Calculated properties

hydroxylated α-cristobalite SiO2(101) with 4.9 single silanols per nm², reaction O-SiH2(NEt2)* + O3 → O-SiH(NEt2)(OOOH)* (oxidant's insertion; following O-H* + SiH2(NEt2)2 → O-SiH2(NEt2)* + HNEt2; the grafted Si is bonded to one O of the surface), 1.63 nm² cell / ωB97M-V//r2SCAN+rVV10 (remark: not checked against measurements) / pre-reaction adsorption energy, negative when bound: -0.02 eV / energy change on going from the separated reactants to the product: -3.92 eV / E_rxn at the most stable site found (product vs. separated reactants): -4.23 eV
TiN(111) where the next N layer is entirely NH, reaction N-H* + AlMe3 → N-AlMe2* + CH4 (first ligand exchange), 0.93 nm² cell / rev-vdW-DF2//r2SCAN+rVV10 (remark: not checked against measurements) / pre-reaction adsorption energy, negative when bound: -0.80 eV / reaction energy from separated reactants to separated products: -1.78 eV / reaction energy from separated reactants to adsorbed products, before desorption: -1.94 eV / desorption energy E_des (gaseous product): 0.16 eV
hydroxylated α-Al2O3(0001), with 15.3 bridging OH per nm², reaction O-Al(NMe2)2* + H2O → O-Al(NMe2)(OH)* + HNMe2 (co-reactant's ligand exchange; following O-H* + Al(NMe2)3 → O-Al(NMe2)2* + HNMe2; the grafted Al is bonded to one O and one OH of the surface), 1.37 nm² cell / rev-vdW-DF2//r2SCAN+rVV10 (remark: not checked against measurements) / reactant E_ad (negative for exothermic adsorption): -0.65 eV / reaction energy from separated reactants to separated products: -0.54 eV / energy of the separated products relative to the separated reactants for the best site identified: -0.60 eV / reaction energy from isolated reactants to adsorbed products (before desorption): -1.28 eV / desorption energy of the gaseous byproduct: 0.74 eV
hydroxylated bixbyite Y2O3(111), with 3.1 bridging OH per nm², reaction OH* + MeOH → OMe* + H2O (surface group's replacement), 1.94 nm² cell / rev-vdW-DF2//r2SCAN+rVV10 (remark: not checked against measurements) / reactant E_ad (negative for exothermic adsorption): -1.06 eV
adsorbate-free MgO(100), ligand transfer O* + Hacnac → O-H* + acnac* (acnac = 4-iminopent-2-en-2-olate), which hands acnac to a top Mg atom (originally bonded to 5 O), 1.41 nm² cell / rev-vdW-DF2//r2SCAN+rVV10 (remark: not checked against measurements) / binding energy of the reactant on the surface before reaction (negative if bound): -0.93 eV / reaction energy for the most stable surface form found, from separated reactants to product: -0.72 eV
HfF4 (100), ligand transfer F* + CCl4 → Cl* + CFCl3, which hands Cl to a top Hf atom (originally bonded to 6 F), 1.52 nm² cell / ωB97M-V//r2SCAN+rVV10 (remark: not checked against measurements) / binding energy of the reactant on the surface before reaction (negative if bound): -0.45 eV / reaction energy from the separated reactants to the separated products: 0.01 eV / reaction energy from the separated reactants to the adsorbed products, before desorption: -0.20 eV / desorption energy of the product molecule: 0.21 eV
β-Si3N4(0001) with NH2 at 6.0 × 10¹⁴ cm⁻² and NH at 6.0 × 10¹⁴ cm⁻², reaction N-H* + AlHMe2 → N-AlMe2* + H2 (first ligand exchange), 1.50 nm² cell / r2SCAN+rVV10 (remark: not checked against measurements) / reactant E_ad (negative for exothermic adsorption): -1.66 eV / reaction energy from separated reactants to separated products: -1.14 eV / energy of the separated products relative to the separated reactants for the best site identified: -1.58 eV / reaction energy from isolated reactants to adsorbed products (before desorption): -1.22 eV / desorption energy of the gaseous byproduct: 0.08 eV
Ge(001)-2x1:Cl, reaction SiH4(g) + Cl* → SiH3* + HCl(g) (exchange with a surface group; the two bonds swap partners) at a surface Sn atom next to Ge, 2.56 nm² cell / ωB97M-V//r2SCAN+rVV10 with a CCSD(T) cluster correction (remark: not checked against measurements) / pre-reaction adsorption energy, negative when bound: -0.23 eV / reaction energy from separated reactants to separated products: 0.12 eV / reaction energy from separated reactants to adsorbed products, before desorption: 0.00 eV / desorption energy E_des (gaseous product): 0.12 eV
clean AlN(11-20), reaction C3H8(g) → CH(CH3)2* + H* (dissociative adsorption; CH(CH3)2 goes to the Al atom and H to the N atom) at two bonded surface atoms (bare Al and bare N), 1.07 nm² cell / RPBE//r2SCAN+rVV10 (remark: not checked against measurements) / reactant E_ad (negative for exothermic adsorption): 0.20 eV / relative energy of the product (non-interacting reactants taken as zero): 0.22 eV
fluorinated wurtzite ZnO(10-10) slab with 11.9 F per nm² of surface, etch step HF(g) → F (on 3 Zn) + H (on 1 O), with the surface's O-Zn parted (HF splitting its H-F bond, starting over Zn and O), 1.34 nm² cell / r2SCAN+rVV10 (remark: not checked against measurements; the surface is metastable, as it has a lower form) / initial-state adsorption energy E_ad (negative for binding): -0.62 eV / E_rxn (product minus isolated reactants): -1.14 eV
Si(100)-(2×1):Cl with one Cl on each dimer atom, etch step Cl(g) → Cl (on its neighbour Si), with the surface's C-Si (the named bond) parted (the first reaction of Cl• near the C-Si dimer bond of (*Si)2(*SiCl)CCl; C in place of the reacting Si atom), 1.18 nm² cell / r2SCAN+rVV10 (remark: not checked against measurements; without the halogen atom's spin-orbit coupling) / binding energy of the reactant on the surface before reaction (negative if bound): -0.30 eV
YF3 (010), ligand transfer F* + AlCl(CH3)2 → Cl* + AlF(CH3)2, which hands Cl to a top Y atom (originally bonded to 8 F), 1.66 nm² cell / r2SCAN+rVV10 (remark: not checked against measurements) / binding energy of the reactant on the surface before reaction (negative if bound): -1.60 eV / reaction energy from the separated reactants to the separated products: -0.10 eV / reaction energy from the separated reactants to the adsorbed products, before desorption: -2.09 eV / desorption energy of the product molecule: 1.99 eV
clean amorphous HfO2 surface, ligand transfer O* + Htfac → O-H* + tfac* (tfac = trifluoroacetylacetonate), which hands tfac to a top Hf atom (originally bonded to 5 O), 1.19 nm² cell / ωB97M-V//r2SCAN+rVV10 (remark: not checked against measurements; one patch of a glass that a learned potential made) / binding energy of the reactant on the surface before reaction (negative if bound): -1.85 eV / energy change from the separated reactants to the product: -3.38 eV
OH-terminated anatase TiO2(001) with 4.7 terminal OH groups per nm², reaction OH* + phenol → OPh* + H2O (surface group's replacement), 1.28 nm² cell / r2SCAN+rVV10 (remark: not checked against measurements) / pre-reaction adsorption energy, negative when bound: -0.90 eV / reaction energy from separated reactants to separated products: -0.24 eV / reaction energy from separated reactants to adsorbed products, before desorption: -0.63 eV / desorption energy E_des (gaseous product): 0.39 eV
β-phase PbF2(111), ligand transfer F* + AlCl(CH3)2 → Cl* + AlF(CH3)2, which hands Cl to a top Pb atom (originally bonded to 7 F), 1.35 nm² cell / rev-vdW-DF2//r2SCAN+rVV10 (remark: not checked against measurements) / binding energy of the reactant on the surface before reaction (negative if bound): -1.53 eV
a-Si2N2O with coverages of 1.7 nm⁻² for NH2, 3.4 nm⁻² for OH and 3.4 nm⁻² for NH, etch step (*N)(*O)2Si(NH2) + HCl(g) → (*N)(*O)2SiCl + NH3(g) (HCl replacing NH2), at the Si that starts bonded to O at 1.63, O at 1.64, N at 1.71 and N at 1.72 Å, whose 1.71 Å bond breaks, 1.18 nm² cell / RPBE//r2SCAN+rVV10 (remark: not checked against measurements; a proton is already shared or passed in the adsorbed state; one patch of a glass that a learned potential made; one site of one small amorphous model; the surface is metastable, as it has a lower form) / initial-state adsorption energy E_ad (negative for binding): -0.35 eV
LaF3 (0001), ligand transfer F* + Zn(acac)2 → acac* + ZnF(acac), which hands acac to a top La atom (originally bonded to 9 F), 1.33 nm² cell / HSE06-D3(BJ)//r2SCAN+rVV10 (remark: not checked against measurements) / binding energy of the reactant on the surface before reaction (negative if bound): -2.04 eV / reaction energy from the separated reactants to the separated products: 0.68 eV / reaction energy from the separated reactants to the adsorbed products, before desorption: -1.24 eV / desorption energy of the product molecule: 1.91 eV / reaction energy with the surface in its lowest-energy configuration found, separated reactants to separated products: 0.39 eV
clean (110)-oriented InP surface, reaction AsH2C(CH3)3(g) → AsHC(CH3)3* + H* (dissociative adsorption; AsHC(CH3)3 goes to the In atom and H to the P atom) at two top atoms that face each other across a trough (bare In and bare P), 1.47 nm² cell / HSE06-D3(BJ)//r2SCAN+rVV10 (remark: not checked against measurements) / reactant E_ad (negative for exothermic adsorption): -1.23 eV / relative energy of the product (non-interacting reactants taken as zero): -1.03 eV
Si0.5Ge0.5(100)-(2×1), with one F on each dimer atom, etch step F2(g) → F (on a further Si and a further Ge) + F (on the site's own Ge), with the surface's Si-Ge parted (the first reaction of F2 near the Ge-Ge back bond of (*Ge)GeF3; once the site has reacted with 2 F2), 1.22 nm² cell / HSE06-D3(BJ)//r2SCAN+rVV10 (remark: not checked against measurements; one random arrangement of the alloy) / binding energy of the reactant on the surface before reaction (negative if bound): -0.04 eV / energy change from the separated reactants to the product: -5.77 eV
Ge(111) whose top-layer Ge atoms each carry one H, etch step (*Ge)GeH2F + H(g) → *Ge• + GeH3F(g) (H• breaking the last Ge-Ge back bond), 1.25 nm² cell / RPBE//r2SCAN+rVV10 (remark: not checked against measurements) / binding energy of the reactant on the surface before reaction (negative if bound): 0.03 eV / reaction energy from the separated reactants to the separated products: -1.41 eV / reaction energy from the separated reactants to the adsorbed products, before desorption: -1.28 eV / desorption energy of the product molecule: -0.13 eV
MgCl2 (10-14), ligand transfer Cl* + Htfac → tfac* + HCl (tfac = trifluoroacetylacetonate), which hands tfac to a top Mg atom (originally bonded to 5 Cl), 1.56 nm² cell / ωB97M-V//r2SCAN+rVV10 (remark: not checked against measurements) / binding energy of the reactant on the surface before reaction (negative if bound): -1.14 eV / reaction energy from the separated reactants to the separated products: -0.20 eV / reaction energy from the separated reactants to the adsorbed products, before desorption: 0.12 eV
C(100)-(2×1):H diamond, singly H-terminated dimer atoms, etch step (*C)2(*CH)CH + Br(g) → (*C)2(*CH)C• + HBr(g) (Br• taking H), 1.01 nm² cell / HSE06-D3(BJ)//r2SCAN+rVV10 (remark: not checked against measurements; the gas has taken charge in one state, which semilocal DFT tends to put too low; without the halogen atom's spin-orbit coupling) / binding energy of the reactant on the surface before reaction (negative if bound): -0.54 eV
H-covered 4H-SiC(0001) with one adatom bound to each topmost Si, etch step (*C)Si(OH)3 + H2O(g) → *CH + Si(OH)4(g) (H2O breaking the last Si-C back bond; once the site has reacted with 2 H2O), 0.98 nm² cell / RPBE//r2SCAN+rVV10 (remark: not checked against measurements; on the hexagonally stacked one of this polytype's two terraces) / initial-state adsorption energy E_ad (negative for binding): -0.21 eV
clean iridium (111) surface, reaction RuO4 → RuO3* + O* (dissociative adsorption), 1.02 nm² cell / RPBE//r2SCAN+rVV10 (remark: not checked against measurements) / pre-reaction adsorption energy, negative when bound: -1.27 eV / energy change on going from the separated reactants to the product: -1.26 eV / E_rxn at the most stable site found (product vs. separated reactants): -1.82 eV